Computed values

Q: What does HSE06 hybrid DFT give for the (010) surface plane of InGeTe3 [P2_1/m] (6.4 Å thick film) (remark: doubtful)?
A: The density of states within about 0.2 eV of the Fermi level is 0.411 states/eV per atom.

Q: What does HSE06 hybrid DFT give for cadmium incorporated on the copper sublattice (CdCu) (next to 4 Au, 4 Cu and 4 Zn) in intermetallic Au2Cu3Zn3 [Pmmm] (on 1 of 12 sublattice sites) (remark: doubtful)?
A: The density of states within about 0.4 eV of the Fermi level is 0.208 states/eV per atom.

Q: What does HSE06 hybrid DFT give for the (0001) surface of Nb3Se4 [P63/m] (8.6 Å film) (remark: doubtful: it includes the strain energy of another functional's geometry)?
A: The surface energy is 1.11 J/m2.

Q: What does r2SCAN meta-GGA give for intermetallic CoNi3In12 [Amm2]?
A: The energy of mixing from CoIn3 and NiIn3 in the P42/mnm structure is 1.909 meV/atom.

Q: What does SevenNet-0 (machine-learned potential) give for NaHf2ZrO6 [Cm]?
A: The energy of formation is -3.08 eV/atom.

Q: What does HSE06 hybrid DFT give for the (111) surface of vacancy-ordered double perovskite K2TiCl6 [Fm-3m] (22.5 Å film)?
A: The calculated band gap is 3.56 eV.

Q: What does HSE12s+SOC give for the (110) surface plane of calcium palladium arsenide Ca3Pd2As4 [C2/m] (8.1 Å thick film)?
A: The density of states within about 0.2 eV of the Fermi level is 0.324 states/eV per atom.

Q: What does r2SCAN meta-GGA give for the palladium tin phosphide Pd2SnP [Pnma]?
A: The lattice constant a is 13.86 Å, the lattice constant b is 3.721 Å, the lattice constant c is 5.513 Å, the density is 8.473 g/cm³, the mean distance to the nearest neighbour is 2.470 Å and the shortest distance between two atoms is 2.373 Å.

Q: What does DFT-LDA give for a slab model of the (001) surface of intermetallic Ti3In (thickness ≈ 10 Å, indexed as {10-10} in the underlying hexagonal cell, Tl substituted for the outermost In)?
A: The work function is 4.22 eV.

Q: What does vdW-DF-cx give for the scandium zirconium phosphide Sc5ZrP6 [C2/m]?
A: The calculated band gap is 0.00 eV.

Q: What does DFT-LDA give for Ga8N7P [Cm]?
A: The calculated widest gap near the Fermi level is 0.712 eV and the calculated gap between filled and empty levels is 0.712 eV.

Q: What does PBEsol+DMFT give for Bi substituting for Ni (site 1 of 2) in BaNi4O8 [R-3m] (25% Bi)?
A: The largest lasting moment of a d shell in the paramagnet is 1.000 μB and the largest instantaneous moment of a d shell is 1.366 μB.